Simulation summary

* clean monoclinic HfO2(-111) surface, one impact of a neutral 25 eV Ar atom, 75° off-normal incidence, trajectory 1.67 Å from Hf 0.9 Å beneath the top and 1.94 Å from O 0.4 Å beneath the top, 0 K substrate, at the instant the projectile feels the largest force: r2SCAN molecular dynamics (remark: the total energy wasn't well conserved; one trajectory, not a mean) kinetic energy of the projectile 21.28 eV
* adsorbate-free W(110), one impact of a neutral 5 eV F atom, θ = 0° from the surface normal, impact parameter b = 0.87 Å (W, top layer) and 0.84 Å (W, depth 2.1 Å), T_slab = 0 K, depth = 0 at the topmost host atom, negative above: r2SCAN molecular dynamics (remark: one trajectory, not a mean) kinetic energy of the projectile (at 1.1 fs) 6.97 eV, kinetic energy of the projectile (at 8.3 fs) 8.29 eV, kinetic energy of the projectile (at 15 fs) 9.20 eV, kinetic energy of the projectile (at 22.4 fs) 2.37 eV, kinetic energy of the projectile (at 23.7 fs) 2.37 eV, kinetic energy of the projectile (at 32 fs) 7.73 eV
* Cl/Cu(111) with 9.1 Cl per nm² added to the bare surface, one impact of a neutral 35 eV Ar atom, incidence along the surface normal, impact parameter 0.84 Å with respect to Cl at height 1.6 Å and 0.17 Å with respect to Cu at depth 0.4 Å, surface temperature 0 K, depth counted downward from the top host atom: r2SCAN molecular dynamics (remark: one trajectory, not a mean) kinetic energy of the projectile (at 1 fs) 35.01 eV, kinetic energy of the projectile (at 6 fs) 34.90 eV, kinetic energy of the projectile (at 11 fs) 34.01 eV, kinetic energy of the projectile (at 16.2 fs) 29.13 eV, kinetic energy of the projectile (at 22.2 fs) 17.81 eV, kinetic energy of the projectile (at 29.8 fs) 12.68 eV
* GaN(0001) with 75% of a monolayer of Cl, counted per top Ga atom, one impact of a neutral 50 eV Ar atom, incident along the surface normal, path 1.65 Å from Cl at 1.8 Å above the top and 1.91 Å from Cl at 1.8 Å above the top, substrate at 0 K, depths relative to the highest host atom, positive downward: r2SCAN molecular dynamics (remark: the total energy wasn't well conserved; one trajectory, not a mean) kinetic energy of the projectile (at 29.9 fs) 7.09 eV, kinetic energy of the projectile (at 56.2 fs) 1.86 eV, kinetic energy of the projectile (at 101.9 fs) 1.68 eV, kinetic energy of the projectile (at 166.7 fs) 1.86 eV, kinetic energy of the projectile (at 206 fs) 2.31 eV
* (2×1)-reconstructed silicon (100) surface with one hydrogen atom bonded to each dimer atom, one impact of a neutral 25 eV H atom, straight down the normal, aimed 1.92 Å off the Si atom sitting 1.2 Å below the top and 0.14 Å off the Si atom sitting 2.5 Å below the top, slab at 0 K, depth measured downward from the host's highest atom, negative above: r2SCAN molecular dynamics (remark: the pseudopotentials make the closest collision's repulsion too low; one trajectory, not a mean) kinetic energy of the projectile (at 5.6 fs) 21.15 eV, kinetic energy of the projectile (at 6.4 fs) 1.74 eV, kinetic energy of the projectile (at 9.3 fs) 22.22 eV, kinetic energy of the projectile (at 12.2 fs) 20.87 eV, kinetic energy of the projectile (at 15.2 fs) 20.31 eV, kinetic energy of the projectile (at 18.3 fs) 20.15 eV
* β-Si3N4(0001) surface with 6.0 OH/nm² and 6.0 NH/nm², one impact of a neutral 50 eV Ar atom, perpendicular incidence, aimed 0.1 Å off the highest Si atom, path 0.96 Å from O (1.2 Å above the top) and 1.84 Å from H (1.1 Å above the top), substrate at 0 K, depths from the host's highest atom, positive downward, negative above: r2SCAN molecular dynamics (remark: one trajectory, not a mean) kinetic energy of the projectile (at 0.8 fs) 50.01 eV, kinetic energy of the projectile (at 5 fs) 49.85 eV, kinetic energy of the projectile (at 9.2 fs) 48.43 eV, kinetic energy of the projectile (at 13.4 fs) 41.52 eV, kinetic energy of the projectile (at 18.9 fs) 28.69 eV, kinetic energy of the projectile (at 25.7 fs) 11.26 eV
* amorphous SiO2 with surface densities of 2.1 OSi(CH3)3 per nm² and 2.1 OH per nm², one impact of a neutral 50 eV Ar atom, straight down the normal, aimed 1.65 Å off the H atom sitting 1.5 Å above the top and 0.92 Å off the O atom sitting 1.2 Å below the top, slab at 0 K, at the point of strongest force on the projectile: r2SCAN molecular dynamics (remark: the total energy wasn't well conserved; one trajectory, not a mean; a learned potential made the glass) kinetic energy of the projectile 32.89 eV
* bare TiN(100) slab, one impact of a neutral 5 eV H atom, along the surface normal, targeted 0.1 Å off the highest Ti atom, path 0.10 Å from Ti (0.2 Å deep) and 0.10 Å from N (2.2 Å deep), 0 K slab, depth zero at the host's highest atom, positive downward: r2SCAN molecular dynamics (remark: one trajectory, not a mean; leaves out the loss to the electrons, which may be larger) kinetic energy of the projectile (at 0.3 fs) 5.68 eV, kinetic energy of the projectile (at 2.1 fs) 6.40 eV, kinetic energy of the projectile (at 3.9 fs) 6.45 eV, kinetic energy of the projectile (at 6.1 fs) 0.11 eV, kinetic energy of the projectile (at 7.1 fs) 2.41 eV, kinetic energy of the projectile (at 9.2 fs) 6.44 eV
* reconstructed F-terminated amorphous Al2O3, one impact of a neutral 5 eV H atom, normal incidence, aimed 0.1 Å from the highest Al atom, on a line passing 0.84 Å from an F 1.3 Å above the top and 0.10 Å from an Al at the top, slab at 0 K, depths below the host's highest atom, negative above it: r2SCAN molecular dynamics (remark: one trajectory, not a mean; a learned potential made the glass) kinetic energy of the projectile (at 0.3 fs) 5.01 eV, kinetic energy of the projectile (at 2.3 fs) 4.99 eV, kinetic energy of the projectile (at 4.4 fs) 4.76 eV, kinetic energy of the projectile (at 6.5 fs) 3.99 eV, kinetic energy of the projectile (at 9.1 fs) 2.78 eV, kinetic energy of the projectile (at 11.4 fs) 2.31 eV
* adsorbate-free Mo(110), one impact of a neutral 5 eV F atom, θ = 0° from the surface normal, impact parameter b = 0.87 Å (Mo, top layer) and 0.84 Å (Mo, depth 2.1 Å), T_slab = 0 K, depth = 0 at the topmost host atom, negative above: r2SCAN molecular dynamics (remark: one trajectory, not a mean) kinetic energy of the projectile (at 1 fs) 7.46 eV, kinetic energy of the projectile (at 8 fs) 8.85 eV, kinetic energy of the projectile (at 14.5 fs) 9.25 eV, kinetic energy of the projectile (at 21 fs) 2.86 eV, kinetic energy of the projectile (at 23.7 fs) 3.48 eV, kinetic energy of the projectile (at 32.1 fs) 6.69 eV
* clean Ge(100) surface with the p(2×2) buckled-dimer reconstruction, one impact of a neutral 15 eV Ar atom, normal incidence, aimed 0.1 Å from the topmost Ge atom, impact parameters 0.10 Å to top-layer Ge and 1.87 Å to Ge lying 1.6 Å below the top, slab temperature 0 K, depth measured from the topmost host atom (negative above it): r2SCAN molecular dynamics (remark: one trajectory, not a mean) kinetic energy of the projectile (at 1.3 fs) 15.00 eV, kinetic energy of the projectile (at 8.9 fs) 14.88 eV, kinetic energy of the projectile (at 16.7 fs) 14.12 eV, kinetic energy of the projectile (at 24.8 fs) 10.81 eV, kinetic energy of the projectile (at 33 fs) 2.61 eV, kinetic energy of the projectile (at 46.9 fs) 0.58 eV